First-principles data

TiTa2W8 (space group C2/m), (100) surface plane, 15.6 Å film by HSE06 (remark: doubtful: it includes the strain energy of another functional's geometry) => surface energy 3.7 J/m²
Rb2Cd2OSe2 (space group C2/m), neutral Rb vacancy, 28-atom cell, from the pure elements by r²SCAN+rVV10 (remark: doubtful: it includes the strain energy of another functional's geometry) => energy of formation 3.9 eV
BaNiCu2 (space group R3m), (11-20) surface plane, 4.2 Å film by SevenNet-0 (machine-learned potential) => surface energy 0.8 J/m²
ordered CuCd1.5Hg0.5GaSe4 (space group C2) by r2SCAN => electron band mass 0.05 m_e
Pb2CdSnTe4 (space group R3m), (11-20) surface plane, 11.2 Å film by HSE06 => calculated smallest direct gap 1.092 eV
BaPt4Al6 (space group P-6m2) by r2SCAN => unit-cell parameter a 7.346 angstrom, unit-cell edge length c 4.130 angstrom
RhPt2Sn4 (space group C2/m) by PET-OMat-S (machine-learned potential) => average volume per atom 22 Å³ per atom
Nb8V2Mo (space group C2/m), (110) surface plane, 8.7 Å film by r²SCAN+D3(BJ) => surface energy 3.1 J/m²
Ca2Pt3PdSi4 (space group C222), neutral Pd_Ca, 30-atom cell, from the pure elements by r²SCAN+SOC (remark: doubtful: it includes the strain energy of another functional's geometry) => energy of formation 2.8 eV
CuAu-type LiBi, (110) surface plane, 16.5 Å film by r²SCAN+SOC => work function φ 3.7 eV
β-molybdenum disilicide, Sn_Si, 16.7% Sn by HSE06 => calculated widest band gap in the vicinity of the Fermi level 0.401 eV, calculated ε(lowest unoccupied) − ε(highest occupied) 0.401 eV
Pd4Cu3Sn2 (space group C2/m), neutral V_Pd (next to 4 Cu, 4 Pd and 4 Sn), 36-atom cell, from the pure elements by r²SCAN+D3(BJ)-ATM => energy of formation 1.3 eV